Calculated properties

| formula | symmetry | case | functional | result |
|---|---|---|---|---|
| GaAgLaCa | F4̄3m, no. 216 | - | r2SCAN | N(EF) 0.70 per eV per atom |
| Ni₂Mg₄La | Cmmm, no. 65 | - | r2SCAN | interband imaginary permittivity ε″ at 0.5 eV 116; interband imaginary permittivity ε″ at 0.75 eV 56; interband imaginary permittivity ε″ at 1 eV 29; interband imaginary permittivity ε″ at 1.25 eV 25; interband imaginary permittivity ε″ at 1.5 eV 27; interband imaginary permittivity ε″ at 2 eV 18 |
| V8W | I4/mmm | - | r2SCAN | shortest V–V distance 2.57 Å; closest V–W contact distance 2.63 Å |
| ZnLaAsSe | R3̄m, no. 166 | - | r²SCAN+rVV10 | band gap pressure coefficient -63.7 meV/GPa; calculated hydrostatic deformation potential of the gap (dE_g/dlnV) 2.05 eV; calculated derivative of the smallest direct gap with respect to ln V 2.36 eV; bulk modulus 32.1 GPa |
| CaRuP₂O₈ | C2/m, no. 12 | - | r2SCAN | elastic constant C11 126 GPa; elastic constant C12 57.7 GPa; elastic constant C13 40.3 GPa; elastic constant C22 244 GPa; elastic constant C23 85.2 GPa; elastic constant C33 119 GPa |
| ScCoRu2C | P4/mmm | 99Ru Mössbauer spectrum | r2SCAN | ruthenium isomer shift referenced to metallic ruthenium -0.28 mm/s; quadrupole coupling eQV_zz at the Ru site 0.54 mm/s; electric field gradient Vzz at Ru 6.98 ×10²¹ V/m²; quadrupole asymmetry parameter for ruthenium 0.90 |
| Ga₂RhMn | P4/mmm, no. 123 | - | r2SCAN | formation energy -0.4 eV per atom |
| AgK₂Cs₃Cl₆ | C2/m, no. 12 | - | r²SCAN + spin-orbit coupling | VB spin splitting 0.00 meV; spin-splitting parameter α of the valence band 0.00 eV Å; conduction-band spin splitting 0.00 meV; conduction-band spin-splitting coefficient α 0.00 eV Å |
| MgNi6Ga5 | Cmmm | - | r2SCAN | Ni 3d partial density of states at the Fermi level per eV per Ni atom 0.52; Ga 4s partial density of states at the Fermi level per eV per Ga atom 0.049; Ga 4p partial density of states at the Fermi level per eV per Ga atom 0.26 |
| Ca5Pd2Ge | I4/mcm | - | r2SCAN | worst-axis ρ0λ 33.1 ×10⁻¹⁶ Ω m²; spin polarization P of the electric current -3 % |
| C₁₇H₁₃ClO₂ | P2₁, no. 4 | - | r²SCAN + spin-orbit coupling | VB spin splitting 0.00 meV; conduction-band spin splitting 0.00 meV |
| Au₂SiTe₄ | I4̄2m, no. 121 | - | r²SCAN+rVV10 | Au 5d partial density of states at the Fermi level per eV per Au atom 0.30; Si 3p partial density of states at the Fermi level per eV per Si atom 0.071; Te 5s partial density of states at the Fermi level per eV per Te atom 0.007; Te 5p partial density of states at the Fermi level per eV per Te atom 0.72 |
| CsVSe3 | C2221 | - | r²SCAN+rVV10 | number of 5p electrons per cesium atom in filled states 6.0; centroid of the occupied Cs 5p PDOS (EF = 0) -8.23 eV; number of 3d electrons per vanadium atom in filled states 3.8; centroid of the occupied V 3d PDOS (EF = 0) -2.58 eV; number of 4p electrons per selenium atom in filled states 4.5; centroid of the occupied Se 4p PDOS (EF = 0) -2.60 eV |
| CoCd₂BaF₈ | P2/m, no. 10 | - | r²SCAN+U | closest Co–F contact distance 2.06 Å; closest Cd–F contact distance 2.20 Å; closest Ba–F contact distance 2.57 Å |
| Ta₂MnTe₄ | C2/m, no. 12 | - | r2SCAN | number of 5p electrons per tellurium atom in filled states 4.4; centroid of the occupied Te 5p PDOS (EF = 0) -3.54 eV |
| Zn₄Sc₃Ge₂ | P6̄2m, no. 189 | - | r2SCAN | Sc 3d partial density of states at the Fermi level per eV per Sc atom 0.81; Zn 3d partial density of states at the Fermi level per eV per Zn atom 0.011; Ge 4s partial density of states at the Fermi level per eV per Ge atom 0.010; Ge 4p partial density of states at the Fermi level per eV per Ge atom 0.13 |
| RuMgB | Fddd, no. 70 | - | r2SCAN | elastic constant C11 245 GPa; elastic constant C12 147 GPa; elastic constant C13 118 GPa; elastic constant C22 244 GPa; elastic constant C23 98.2 GPa; elastic constant C33 303 GPa |
| AuBa₂Sb | Fm3̄m, no. 225 | - | r²SCAN+rVV10 | electron effective mass mn* (density of states) 0.96 m0; CB effective density of states at 300 K 2.4e+19 cm^-3; energy separation to the next conduction band 0.60 eV; hole effective mass 0.28 m0; mh* (DOS) 1.6 m0; hole effective density of states (Nv) at 300 K 5e+19 cm^-3 |
| Ga3Al2 | Fdd2 | - | r2SCAN | intensity reflection coefficient at 450 nm 90 %; intensity reflection coefficient at 550 nm 90 %; intensity reflection coefficient at 633 nm 90 %; intensity reflection coefficient at 650 nm 90 % |
| AlAg₂Mg | P4/mmm, no. 123 | - | r2SCAN | interband imaginary permittivity ε″ at 0.5 eV 47; interband imaginary permittivity ε″ at 0.75 eV 9.9; interband imaginary permittivity ε″ at 1 eV 5.9; interband imaginary permittivity ε″ at 1.25 eV 14; interband imaginary permittivity ε″ at 1.5 eV 27; interband imaginary permittivity ε″ at 2 eV 29 |
| Cr₅P₄O₁₆ | P1̄, no. 2 | - | r²SCAN+U | valence band edge splitting ΔEv between spin channels 0.46 eV; onset of opposite-spin states above the bottom of the conduction band 0.01 eV |
| WNb₂O₇F | Cmmm, no. 65 | - | r²SCAN+U | plasma energy 2.91 eV; square root of the mean-square Fermi velocity 4.75 ×10⁵ m/s; ρλ 31.6 ×10⁻¹⁶ Ω m²; ħω_p,min 0.71 eV; maximum plasma frequency 4.91 eV; resistivity × MFP along the best axis 11.8 ×10⁻¹⁶ Ω m² |
| GaCuTiGe | P4/nmm, no. 129 | - | r2SCAN | N(EF) 0.54 per eV per atom |
| MnTiGeO6 | P42nm | - | r²SCAN+U | E_above_hull 22 meV atom⁻¹; density 5.16 g/cc |